Relaxed structures from a DFT study of SiMe2(NMe2)2 adsorbed on bare Pt(111)

They can include metastable forms and reference structures, such as a clean host or a free molecule. Learned potentials proposed many of the starting structures, and made any amorphous part.

A slab (C6H18N2Pt64Si), relaxed in r2SCAN+rVV10 with the first 32 atoms held:
91
Lattice="11.1024 0 0 -5.5512 9.615 0 0 0 28" pbc="T T F"
Pt 0 1.603 5
Pt 2.776 1.603 5
Pt 5.551 1.603 5
Pt 8.327 1.603 5
Pt -1.388 4.006 5
Pt 1.388 4.006 5
Pt 4.163 4.006 5
Pt 6.939 4.006 5
Pt -2.776 6.41 5
Pt 0 6.41 5
Pt 2.776 6.41 5
Pt 5.551 6.41 5
Pt -4.163 8.814 5
Pt -1.388 8.814 5
Pt 1.388 8.814 5
Pt 4.163 8.814 5
Pt 1.388 0.801 7.266
Pt 4.163 0.801 7.266
Pt 6.939 0.801 7.266
Pt 9.715 0.801 7.266
Pt 0 3.205 7.266
Pt 2.776 3.205 7.266
Pt 5.551 3.205 7.266
Pt 8.327 3.205 7.266
Pt -1.388 5.609 7.266
Pt 1.388 5.609 7.266
Pt 4.163 5.609 7.266
Pt 6.939 5.609 7.266
Pt -2.776 8.012 7.266
Pt 0 8.012 7.266
Pt 2.776 8.012 7.266
Pt 5.551 8.012 7.266
Pt -0.008 0.03 9.544
Pt 5.552 0.001 9.506
Pt 8.326 0.005 9.497
Pt 1.369 2.393 9.549
Pt 4.163 2.412 9.495
Pt 6.943 2.401 9.497
Pt -2.754 4.786 9.545
Pt -0.018 4.797 9.548
Pt 2.772 4.805 9.495
Pt 5.553 4.81 9.498
Pt -1.391 7.212 9.498
Pt 1.395 7.207 9.494
Pt 4.167 7.211 9.497
Pt 6.931 7.207 9.488
Pt -2.777 9.612 9.498
Pt -1.366 2.417 9.607
Pt 2.808 1.595 11.76
Pt 5.543 1.598 11.793
Pt 8.287 1.58 11.781
Pt 1.427 4.028 11.777
Pt 4.163 4.009 11.796
Pt 6.9 4.003 11.77
Pt -2.788 6.431 11.767
Pt 0.01 6.443 11.759
Pt 2.778 6.408 11.795
Pt 5.548 6.408 11.794
Pt -4.153 8.793 11.768
Pt -1.386 8.816 11.797
Pt 1.379 8.809 11.793
Pt 4.14 8.781 11.767
Pt -0.002 1.589 11.972
Pt -1.397 4.014 11.971
H 7.839 1.338 14.07
H 2.192 1.28 14.173
N 0.096 1.514 14.205
N -1.395 4.149 14.204
H -0.5 6.06 14.162
H 7.575 4.141 14.28
H -2.778 5.741 14.264
H -4.819 9.118 14.263
H 4.527 9.313 14.272
H 1.666 2.95 14.372
H 0.65 4.74 14.362
C 11.013 0.106 14.661
C 1.452 1.922 14.663
C -2.691 4.726 14.664
C -0.337 5.095 14.655
C 8.281 1.604 15.04
Si -1.212 2.514 14.96
H 8.419 0.679 15.604
H 7.549 2.212 15.577
H 1.54 1.802 15.748
H -0.391 5.236 15.739
H 11.027 0.054 15.758
H -2.723 4.769 15.761
C -0.698 2.806 16.739
H 0.244 3.338 16.864
H -0.612 1.847 17.257
H -1.475 3.373 17.256

A slab (C6H18N2Pt64Si), relaxed in r2SCAN+rVV10 with the first 32 atoms held:
91
Lattice="11.1024 0 0 -5.5512 9.615 0 0 0 28" pbc="T T F"
Pt 0 1.603 5
Pt 2.776 1.603 5
Pt 5.551 1.603 5
Pt 8.327 1.603 5
Pt -1.388 4.006 5
Pt 1.388 4.006 5
Pt 4.163 4.006 5
Pt 6.939 4.006 5
Pt -2.776 6.41 5
Pt 0 6.41 5
Pt 2.776 6.41 5
Pt 5.551 6.41 5
Pt -4.163 8.814 5
Pt -1.388 8.814 5
Pt 1.388 8.814 5
Pt 4.163 8.814 5
Pt 1.388 0.801 7.266
Pt 4.163 0.801 7.266
Pt 6.939 0.801 7.266
Pt 9.715 0.801 7.266
Pt 0 3.205 7.266
Pt 2.776 3.205 7.266
Pt 5.551 3.205 7.266
Pt 8.327 3.205 7.266
Pt -1.388 5.609 7.266
Pt 1.388 5.609 7.266
Pt 4.163 5.609 7.266
Pt 6.939 5.609 7.266
Pt -2.776 8.012 7.266
Pt 0 8.012 7.266
Pt 2.776 8.012 7.266
Pt 5.551 8.012 7.266
Pt 5.55 0.001 9.5
Pt -1.386 2.407 9.496
Pt 1.384 2.435 9.541
Pt 4.164 2.401 9.5
Pt 6.942 2.405 9.505
Pt -2.771 4.807 9.496
Pt 2.76 4.798 9.55
Pt 5.554 4.815 9.496
Pt -4.161 7.217 9.495
Pt -1.362 7.191 9.541
Pt 4.158 7.208 9.495
Pt -5.545 9.614 9.495
Pt -2.781 9.611 9.487
Pt 2.783 9.613 9.497
Pt 0.023 4.82 9.609
Pt 1.371 7.202 9.551
Pt -0.013 1.573 11.761
Pt 2.787 1.581 11.767
Pt 5.558 1.605 11.791
Pt 8.325 1.602 11.795
Pt -1.422 3.985 11.78
Pt 4.203 4.008 11.766
Pt 6.939 4.003 11.794
Pt -2.807 6.413 11.76
Pt 2.815 6.432 11.78
Pt 5.559 6.415 11.793
Pt -4.164 8.813 11.8
Pt -1.4 8.833 11.767
Pt 1.409 8.845 11.769
Pt 4.172 8.817 11.793
Pt 1.398 3.997 11.973
Pt -0.003 6.42 11.972
H 3.277 6.684 14.063
H 0.579 1.951 14.176
N 1.431 3.88 14.207
N -0.1 6.495 14.206
H -2.201 6.683 14.168
H 2.85 2.321 14.265
H 3.563 3.938 14.266
H 0.982 8.333 14.271
H -0.778 8.491 14.268
H -0.599 3.245 14.388
H -1.638 5.026 14.378
C 0.399 2.912 14.669
C 2.743 3.336 14.66
C -1.448 6.06 14.662
C 0.058 7.905 14.663
Si 1.224 5.515 14.958
C 2.821 6.447 15.034
H 3.547 5.866 15.606
H 2.664 7.391 15.562
H -1.54 6.184 15.747
H 0.468 2.774 15.754
H 2.785 3.301 15.757
H 0.045 7.956 15.76
C 0.716 5.218 16.738
H -0.218 4.672 16.865
H 1.502 4.661 17.255
H 0.618 6.175 17.257

A slab (C6H18N2Pt64Si), relaxed in rev-vdW-DF2 with the first 32 atoms held:
91
Lattice="11.1835 0 0 -5.5917 9.6852 0 0 0 28.2044" pbc="T T F"
Pt 0 1.615 5.037
Pt 2.796 1.615 5.037
Pt 5.591 1.615 5.037
Pt 8.388 1.615 5.037
Pt -1.398 4.035 5.037
Pt 1.398 4.035 5.037
Pt 4.193 4.035 5.037
Pt 6.99 4.035 5.037
Pt -2.796 6.457 5.037
Pt 0 6.457 5.037
Pt 2.796 6.457 5.037
Pt 5.592 6.457 5.037
Pt -4.193 8.878 5.037
Pt -1.398 8.878 5.037
Pt 1.398 8.878 5.037
Pt 4.193 8.878 5.037
Pt 1.398 0.807 7.319
Pt 4.193 0.807 7.319
Pt 6.99 0.807 7.319
Pt 9.786 0.807 7.319
Pt 0 3.228 7.319
Pt 2.796 3.228 7.319
Pt 5.592 3.228 7.319
Pt 8.388 3.228 7.319
Pt -1.398 5.65 7.319
Pt 1.398 5.65 7.319
Pt 4.193 5.65 7.319
Pt 6.99 5.65 7.319
Pt -2.796 8.07 7.319
Pt 0 8.07 7.319
Pt 2.796 8.07 7.319
Pt 5.592 8.07 7.319
Pt -0.008 0.029 9.612
Pt 5.592 0 9.575
Pt 8.387 0.003 9.566
Pt 1.379 2.411 9.614
Pt 4.193 2.429 9.564
Pt 6.993 2.419 9.566
Pt -2.774 4.821 9.613
Pt -0.018 4.831 9.614
Pt 2.793 4.84 9.565
Pt 5.594 4.845 9.567
Pt -1.401 7.264 9.567
Pt 1.405 7.259 9.564
Pt 4.197 7.264 9.567
Pt 6.982 7.259 9.558
Pt -2.797 9.681 9.567
Pt -1.377 2.433 9.67
Pt 2.826 1.605 11.841
Pt -2.808 6.475 11.85
Pt 0.007 6.487 11.841
Pt -4.184 8.858 11.85
Pt 5.583 1.609 11.874
Pt 8.35 1.592 11.86
Pt 4.193 4.037 11.877
Pt 6.953 4.031 11.851
Pt 1.433 4.055 11.857
Pt 2.797 6.454 11.877
Pt 5.588 6.454 11.876
Pt 4.171 8.848 11.851
Pt -1.396 8.879 11.88
Pt 1.389 8.872 11.874
Pt -0.001 1.603 12.057
Pt -1.407 4.04 12.057
H 7.914 1.367 14.159
H 2.221 1.334 14.278
N 0.111 1.534 14.331
N -1.405 4.174 14.331
H -0.513 6.096 14.28
H 7.636 4.151 14.401
H -2.802 5.766 14.37
H -4.811 9.209 14.37
H 4.603 9.379 14.397
H 1.663 3.006 14.481
H 0.649 4.77 14.477
C -0.051 0.118 14.783
C 1.467 1.968 14.777
C -2.708 4.748 14.784
C -0.345 5.124 14.776
C 8.353 1.602 15.147
Si -1.218 2.526 15.088
H 8.495 0.652 15.683
H 7.614 2.195 15.708
H -0.023 0.056 15.888
H 1.571 1.851 15.87
H -2.746 4.804 15.889
H -0.39 5.27 15.869
C -0.715 2.814 16.882
H 0.233 3.348 17.017
H -0.634 1.846 17.401
H -1.502 3.385 17.399

A slab (C6H18N2Pt64Si), relaxed in vdW-DF2 with the first 32 atoms held:
91
Lattice="11.6431 0 0 -5.8215 10.0832 0 0 0 29.3636" pbc="T T F"
Pt 0 1.681 5.243
Pt 2.911 1.681 5.243
Pt 5.821 1.681 5.243
Pt 8.732 1.681 5.243
Pt -1.456 4.201 5.243
Pt 1.456 4.201 5.243
Pt 4.366 4.201 5.243
Pt 7.277 4.201 5.243
Pt -2.911 6.722 5.243
Pt 0 6.722 5.243
Pt 2.911 6.722 5.243
Pt 5.821 6.722 5.243
Pt -4.366 9.243 5.243
Pt -1.456 9.243 5.243
Pt 1.456 9.243 5.243
Pt 4.366 9.243 5.243
Pt 1.456 0.84 7.62
Pt 4.366 0.84 7.62
Pt 7.277 0.84 7.62
Pt 10.188 0.84 7.62
Pt 0 3.361 7.62
Pt 2.911 3.361 7.62
Pt 5.821 3.361 7.62
Pt 8.732 3.361 7.62
Pt -1.456 5.882 7.62
Pt 1.456 5.882 7.62
Pt 4.366 5.882 7.62
Pt 7.277 5.882 7.62
Pt -2.911 8.402 7.62
Pt 0 8.402 7.62
Pt 2.911 8.402 7.62
Pt 5.821 8.402 7.62
Pt -0.015 0.035 10.012
Pt 1.431 2.508 10.004
Pt 4.359 2.529 9.955
Pt 7.272 2.518 9.954
Pt -2.889 5.012 10.011
Pt -0.025 5.028 10.005
Pt 2.904 5.039 9.954
Pt 5.821 5.045 9.96
Pt -1.466 7.559 9.959
Pt 1.458 7.553 9.956
Pt 4.369 7.562 9.961
Pt 7.263 7.555 9.95
Pt -2.919 10.076 9.958
Pt -0.005 10.08 9.967
Pt 2.907 10.08 9.954
Pt -1.438 2.531 10.054
Pt 8.675 1.648 12.334
Pt 2.933 1.662 12.333
Pt 1.484 4.222 12.343
Pt 7.223 4.191 12.348
Pt -2.934 6.733 12.347
Pt -0.007 6.751 12.336
Pt -4.369 9.219 12.346
Pt 5.798 1.67 12.372
Pt 4.354 4.2 12.377
Pt 2.902 6.715 12.379
Pt 5.809 6.717 12.38
Pt -1.465 9.238 12.378
Pt 1.434 9.23 12.373
Pt 4.332 9.206 12.353
Pt -0.017 1.675 12.544
Pt -1.477 4.19 12.543
H 8.44 1.468 14.849
H 2.224 1.54 14.983
H -0.577 6.214 14.996
N 0.107 1.676 15.14
N -1.45 4.28 15.144
H -2.871 5.86 15.07
H -4.986 9.763 15.069
H 1.633 3.183 15.199
H 8.046 4.255 15.152
H 0.596 4.923 15.229
H 4.901 9.874 15.169
C 0.009 0.223 15.531
C 1.486 2.15 15.507
C -2.783 4.872 15.526
C -0.389 5.277 15.523
C 8.799 1.677 15.862
Si -1.235 2.64 15.904
H 8.921 0.72 16.375
H 8.016 2.232 16.385
H 0.077 0.099 16.622
H 1.661 2.059 16.587
H -2.87 4.982 16.617
H -0.402 5.475 16.602
C -0.779 2.911 17.728
H 0.147 3.47 17.875
H -0.669 1.947 18.234
H -1.58 3.454 18.238
